triclinic SnGe<sub>13</sub> (tin germanide) (P1), Sb<sub>Ge</sub> (site 12 of 13), 1 in every 26 substituted; DFT (PBEsol); density of states N(E) averaged over approximately E<sub>F</sub> ± 0.4 eV: 0.193 states/eV per atom
tetragonal Cu<sub>9</sub>Al<sub>2</sub>Ge (copper aluminum germanide) (P4/mmm), O<sub>i</sub> (q = 0), 48-atom supercell; OFR2; density of states N(E) averaged over approximately E<sub>F</sub> ± 0.4 eV: 0.292 states/eV per atom
trigonal Hf<sub>3</sub>Ti<sub>3</sub>GeSi<sub>2</sub> (P31m), Ta<sub>Hf</sub>, 1 in every 9 substituted; DFT (PBEsol); density of states N(E) averaged over approximately E<sub>F</sub> ± 0.4 eV: 0.587 states/eV per atom
orthorhombic NpSb<sub>2</sub> (neptunium antimonide) (Cmce), (110) slab, t<sub>film</sub> = 8.6 Å; r2SCAN meta-GGA; density of states N(E) averaged over approximately E<sub>F</sub> ± 0.4 eV: 0.625 states/eV per atom; spin polarization P close to the Fermi level: 39.51 %; max. atomic spin moment m<sub>s</sub>: 3.985 μ_B
orthorhombic Co<sub>2</sub>Te<sub>2</sub>ClBr (Pmm2), V<sub>Te</sub> (q = 0) (site 2 of 2), 24-atom supercell; rVV10 (remark: doubtful); density of states N(E) averaged over approximately E<sub>F</sub> ± 0.4 eV: 0.892 states/eV per atom
tetragonal LaAu<sub>2</sub>Ge<sub>2</sub> (lanthanum gold germanide) (I4/mmm), V<sub>Au</sub> (q = 0), 25-atom supercell; DFT (PBEsol); density of states N(E) averaged over approximately E<sub>F</sub> ± 0.4 eV: 0.327 states/eV per atom
tetragonal Pt<sub>3</sub>Al (P4/mbm); TM; density of states N(E) averaged over approximately E<sub>F</sub> ± 0.4 eV: 0.535 states/eV per atom
trigonal Hf<sub>5</sub>TaC<sub>4</sub>N<sub>2</sub> (P-3m1), Zr<sub>Hf</sub> (site 3 of 3), 1 in every 15 substituted; r²SCAN+D3(BJ)-ATM; density of states N(E) averaged over approximately E<sub>F</sub> ± 0.4 eV: 0.178 states/eV per atom
Hf2GeAs3 (P-4m2), neutral As vacancy (5-fold site), 24-atom cell; DFT (PBEsol); density of states N(E) averaged over approximately E<sub>F</sub> ± 0.4 eV: 0.326 states/eV per atom
infinite-layer CaCuO<sub>2</sub>; DFT (PBEsol); density of states N(E) averaged over approximately E<sub>F</sub> ± 0.4 eV: 0.188 states/eV per atom
sudovikovite (PtSe<sub>2</sub>), Fe<sub>Pt</sub>, 1 in every 9 substituted; vdW-DF-cx; density of states N(E) averaged over approximately E<sub>F</sub> ± 0.4 eV: 0.322 states/eV per atom; spin polarization P close to the Fermi level: -32.31 %; net spin magnetisation per cell: 1.113 μ_B; max. atomic spin moment m<sub>s</sub>: 1.181 μ_B
monoclinic Y<sub>3</sub>ZrIr<sub>8</sub> intermetallic (Cm), Ca<sub>Y</sub> (next to 12 Ir, 1 Y and 3 Zr), 1 in every 9 substituted; HSE06 hybrid DFT; density of states N(E) averaged over approximately E<sub>F</sub> ± 0.4 eV: 0.499 states/eV per atom